When BaCaGa4O8 (Imm2, orthorhombic) (at 15 GPa) is calculated with r2SCAN, the longest distance from Ba to its first shell of neighbours is 2.866 Å and the change in volume is -11.43 %.
When Ba2O5Tl2 (Ima2, orthorhombic) (+1.2% biaxial strain in the (001) plane) is calculated with r2SCAN, the longest distance from Ba to its first shell of neighbours is 2.988 Å and the strain normal to the (001) plane is -1.192 %.
We ran HSE06 on Al2BaSe6Si (P1, triclinic) (+2.4% biaxial strain in the (010) plane) and found that its longest distance from Ba to its first shell of neighbours is 4.119 Å and its strain normal to the (010) plane is -1.219 %.
When ordered BaS0.25Se0.75 (Cmmm, orthorhombic) (-1.2% biaxial strain in the (100) plane) is calculated with r2SCAN, the longest distance from Ba to its first shell of neighbours is 3.327 Å and the strain normal to the (100) plane is 0.887 %.